Simulation summary

formula, system, functional, remark, result
aqueous cleavage of the Si-O bond of Si(C3H7)(OH)2-OSiH3 (a cluster model of a low-k film or a silane's monolayer) by OH⁻, "3 additional explicit water molecules, 1 M etchant, associative mechanism", ωB97M-V/SMD//B3LYP-D4, this method missed its lab check; the change with temperature is unreliable, "free energy of activation ΔG_act (80 °C, max. rise from reactants or any prior minimum) 61.8 kJ mol⁻¹; log10 of the pseudo-first-order Eyring rate constant per bond in s⁻¹ at 80 °C and 1 mol/L etchant 3.7"
H2SO4-induced splitting of Si(OSiH3)F2-OSiH3 (SiO2 model cluster) at its Si–O bond under aqueous conditions, "associative reaction path, 1 M etchant as a preformed complex, 3 added explicit waters", ωB97M-V/SMD//B3LYP-D4, this method missed its lab check; the change with temperature is unreliable, "free energy of activation ΔG_act (80 °C, max. rise from reactants or any prior minimum) 82.2 kJ mol⁻¹; per-bond log10 TST rate (rate in s⁻¹) for 1 M preassociated etchant at T = 80 °C 0.7; free energy of activation ΔG_act (160 °C, max. rise from reactants or any prior minimum) 99.3 kJ mol⁻¹; per-bond log10 TST rate (rate in s⁻¹) for 1 M preassociated etchant at T = 160 °C 1.0"
aqueous oxidation of the Si-C bond of SiF3-CH3 (a cluster model of a low-k organosilicate) by H2O2 with F⁻, "3 additional explicit water molecules, 1 M preassociated etchant, stepwise oxidation", ωB97M-V/SMD//B3LYP-D4, "this method missed its lab check; the change with temperature is unreliable; probably too high, as this functional overestimates saddles with a long O-O bond", "free energy of activation ΔG_act (80 °C, max. rise from reactants or any prior minimum, even off-path) 143.8 kJ mol⁻¹; per-bond log10 TST rate (rate in s⁻¹) for 1 M preassociated etchant at T = 80 °C -8.4"
Si-Br cleavage by H2O(l) in SiH3-Br, "in neat water with 3 additional explicit waters, associative route", ωB97M-V/SMD//B3LYP-D4, "this method missed its lab check; the change with temperature is unreliable; rough, as its top isn't a saddle", "free energy of activation ΔG_act (80 °C, max. rise from reactants or any prior minimum) 27.2 kJ mol⁻¹; log10 of the reaction rate per bond in 1/s from the Eyring equation for pure water at 80 °C 8.8; free energy of activation ΔG_act (160 °C, max. rise from reactants or any prior minimum) 35.7 kJ mol⁻¹; log10 of the reaction rate per bond in 1/s from the Eyring equation for pure water at 160 °C 8.6"
aqueous cleavage of the Si-H bond of Si(NH2)3-H (a cluster model of hydrogen-rich nitride or polysilazane) by water, "in neat water with 3 additional explicit waters, associative route", ωB97M-V/SMD//B3LYP-D4, "this method missed its lab check; the change with temperature is unreliable; probably overstates the barrier, as another protonated group would leave first", "free energy of activation ΔG_act (80 °C, max. rise from reactants or any prior minimum, even off-path) 91.7 kJ mol⁻¹; log10 of the reaction rate per bond in 1/s from the Eyring equation for pure water at 80 °C -0.7; free energy of activation ΔG_act (160 °C, max. rise from reactants or any prior minimum, even off-path) 95.5 kJ mol⁻¹; log10 of the reaction rate per bond in 1/s from the Eyring equation for pure water at 160 °C 1.4"
aqueous cleavage of the Si-O bond of Si(SiH3)3-OH (a cluster model of silicon) by HF with H3O⁺, "explicit solvation by 3 extra waters, 1 molar etchant in preassociated form, direct channel, not via an adduct", ωB97M-V/SMD//B3LYP-D4, this method missed its lab check; the change with temperature is unreliable, "free energy of activation ΔG_act (80 °C, max. rise from reactants or any prior minimum) 55.6 kJ mol⁻¹; per-bond log10 TST rate (rate in s⁻¹) for 1 M preassociated etchant at T = 80 °C 4.6"
hydrolytic Si–Si cleavage by solvent water at a SiH2-Si edge position of the H-passivated Si10 cage mimicking Si(100), "in neat water with 3 additional explicit waters, direct route without adduct formation", ωB97M-V/SMD//B3LYP-D4, "this method missed its lab check; the change with temperature is unreliable; rough, as its top isn't a saddle", "free energy of activation ΔG_act (80 °C, max. rise from reactants or any prior minimum) 130.8 kJ mol⁻¹; log10 of the reaction rate per bond in 1/s from the Eyring equation for pure water at 80 °C -6.5; free energy of activation ΔG_act (160 °C, max. rise from reactants or any prior minimum) 144.4 kJ mol⁻¹; log10 of the reaction rate per bond in 1/s from the Eyring equation for pure water at 160 °C -4.5"
oxidation of the Ge–Ge bond in the germanium cluster model GeHF2–GeH3 by peracetic acid in aqueous solution, "stepwise oxidative pathway, 1 M etchant, 3 added explicit waters", ωB97M-V/SMD//B3LYP-D4, this method missed its lab check; the change with temperature is unreliable; ωB97M-V's barriers for Ge and SiGe are far above those from measured etch rates, "free energy of activation ΔG_act (80 °C, max. rise from reactants or any prior minimum) 126.5 kJ mol⁻¹; log10 of the pseudo-first-order Eyring rate constant per bond in s⁻¹ at 80 °C and 1 mol/L etchant -5.8"